Crystal & Symmetry & Case & Functional & Specific surface energy [J/m^2] \\
\hline
Bi2Sb2Te7 & R-3m & (0001) surface & r2SCAN+D4 & 0.14 \\